Calculated properties

Task: estimate the r2SCAN+D3(BJ)-ATM result for rhombohedral BaPdBi₂O₆ [R3] (remark: without LO-TO splitting).
Answer: highest optical phonon frequency at Γ 642 cm-1

Q: What does HSE06 give for triclinic Li₂ScTlS₂Se₂ [P1] (ε = -2.25% along [010], all other strain components zero)?
A: The computed Eg is 2.54 eV.

Task: estimate the TPSS result for PdZn7 [Fm-3m].
Answer: enthalpy of formation -0.17 eV atom⁻¹

Q: What does HSE06 give for monoclinic Ag₂ZnSiSSe₃ [Cm] (-2.4% (100) biaxial strain)?
A: The average volume per atom is 22.9 Å3/atom.

Q: What does LDA give for cubic CdSn₃Se₄ [Pm3̄m]?
A: The average volume per atom is 24.4 Å3/atom.

Task: estimate the r2SCAN result for tetragonal ZrAuAl₂ [P4/mmm] (fixed ZrAuGa₂ cell).
Answer: density of electronic states g(E) within roughly 0.2 eV on either side of the Fermi level 0.380 states/eV per atom, mean Fermi speed 6.402 10⁵ m/s, unscreened plasma energy averaged over polarisation directions 5.185 eV, bare in-plane plasma frequency ωp,ab 4.978 eV, Drude ħω_p (c-axis component) 5.575 eV and directionally averaged resistivity–mean free path product 13.07 10⁻¹⁶ Ω m²

Task: estimate the r2SCAN result for orthorhombic RbCuZnSe₂ [Cmme] (remark: doubtful).
Answer: hole eff. mass (directional harmonic avg.) 1.280 m0

Q: What does r2SCAN give for tetragonal Zr₂TiGa [P4/mmm] (fixed Zr₂TiSn cell) (remark: doubtful)?
A: The mean Fermi speed is 2.426 10⁵ m/s.

Q: What does AM05 give for trigonal SnSi₆C [P3m1]?
A: The density of electronic states g(E) within roughly 0.2 eV on either side of the Fermi level is 0.167 states/eV per atom.

Q: What does HSE06 give for tetragonal ScPtPdZn [I4̄m2]?
A: The lowest zone-centre optic mode frequency (negative when imaginary) is 99.31 cm-1.

Q: What does HSE06 give for BaAgSn [P-6m2] (remark: doubtful)?
A: The density of electronic states g(E) within roughly 0.2 eV on either side of the Fermi level is 0.267 states/eV per atom.

Task: estimate the HSE06 result for tetragonal RuAl₅ [I4/mcm].
Answer: computed Eg 0.00 eV

Task: estimate the r2SCAN+D4 result for tetragonal Sr₂CuZnO₄ [P4/mmm].
Answer: computed Eg 0.00 eV

Task: estimate the HSE06 result for orthorhombic ordered Nb₀.₂₅Ta₀.₇₅ [Immm] (under 8 GPa pressure) (remark: without LO-TO splitting).
Answer: highest optical phonon frequency at Γ 213 cm-1

Q: What does PBEsol give for tetragonal Fr₂ZnF₅ [P4/mmm] (ε_[110] = +2%, uniaxial) (remark: without LO-TO splitting)?
A: The highest optical phonon frequency at Γ is 453 cm-1.

Q: What does PET-OMat-S (machine-learned potential) give for orthorhombic Sr₂IrNi₂ [Immm]?
A: The lowest zone-centre optic mode frequency (negative when imaginary) is 81.64 cm-1.